Calculated properties

r2SCAN+rVV10 with HSE06 band edges predicts that a sulfur vacancy (V(S)) in monoclinic Ge2P2S6 (space group No. 7) (position 2a, x/a = 0.97, y/b = 0.23, z/c = 0.55) (remark: further charges may be stable) has a (2+/+) level relative to the valence band maximum of 0.13 eV, a (2+/+) level's depth below the conduction band minimum of 2.76 eV, a (+/0) level relative to the valence band maximum of 0.29 eV, a (+/0) level's depth below the conduction band minimum of 2.60 eV, a (0/-) level relative to the valence band maximum of 2.33 eV and a (0/-) level's depth below the conduction band minimum of 0.56 eV.
r2SCAN+rVV10 with HSE06 band edges gives silver at the tungsten position (Ag(W)) in 2H-Se2W (remark: further charges may be stable) a (+/0) level relative to the valence band maximum of 0.18 eV, a (+/0) level's depth below the conduction band minimum of 1.32 eV, a (0/-) level relative to the valence band maximum of 0.68 eV, a (0/-) level's depth below the conduction band minimum of 0.82 eV, a (-/2-) level relative to the valence band maximum of 1.14 eV and a (-/2-) level's depth below the conduction band minimum of 0.36 eV.
HSE predicts that Gd on Na's site in NaBr·2H2O (space group P21/c) (remark: further charges may be stable; 4f levels left out) has a (2+/+) level relative to the valence band maximum of 4.21 eV, a (2+/+) level's depth below the conduction band minimum of 1.53 eV, a (+/0) level relative to the valence band maximum of 5.42 eV and a (+/0) level's depth below the conduction band minimum of 0.32 eV.
DD-RSH-CAM gives an arsenic vacancy (V(As)) in cubic ordered GaAs0.25P0.75 (space group No. 215) (remark: further charges may be stable) a (3+/+) level relative to the valence band maximum of 0.11 eV, a (3+/+) level's depth below the conduction band minimum of 1.85 eV, a (+/-) level relative to the valence band maximum of 0.95 eV and a (+/-) level's depth below the conduction band minimum of 1.01 eV.